DFT results

monoclinic Ni5PtGeSi5 (space group Pm, monoclinic), neutral interstitial boron, 24-atom cell, chemical potentials of the pure elements by DFT (r2SCAN) => defect formation energy 2.4 eV
orthorhombic zinc gallium oxide (space group Imma, orthorhombic), neutral gallium-on-zinc antisite, 28-atom cell, chemical potentials of the pure elements by DFT-PBEsol => defect formation energy 0.2 eV